Crystal & Space group & Case & Method & Remark & Result \\
\hline
Nb8V2Mo & C2/m & (001) surface, 10.6 Å film & MACE-MPA-0 (machine-learned potential) & - & E$_{surf}$ 2.4 J/m2 \\
ScAlGeSe & I-4m2 & - & SevenNet-0 (machine-learned potential) & - & formation energy from the elements -0.7 eV per atom \\
Pt$_5$S$_5$Se$_4$Te & P3m1 & neutral O in an interstitial position, 45-atom simulation cell, with respect to the elemental phases & DFT (LDA) & doubtful: it includes the strain energy of another functional's geometry & E$_{form}$ -1.8 eV \\
MgZrIrAl & F-43m & - & DFT-PBEsol & - & CBM effective mass 1.21 m_e \\
VAu3 & P4/nmm & (101) surface, 9.1 Å film & DFT (LDA) & - & density of electronic states g(E) within roughly 0.2 eV on either side of the Fermi level 0.648 states/eV per atom \\
MoRu$_5$ & P-6m2 & Ni incorporated on the Ru sublattice (site 4 of 6), doped with 3.33% nickel & r2SCAN+SOC & - & density of electronic states g(E) within roughly 0.4 eV on either side of the Fermi level 0.890 states/eV per atom \\
AcZnPO & P4/nmm & (100) surface, 10.2 Å film & DFT-HSE06 & - & theoretical minimum direct energy gap 1.810 eV \\
La$_2$Pt$_2$In(100) & P4/mbm & 7.8 Å thin film & DFT-PBEsol & - & E$_{surf}$ 1.3 J/m2 \\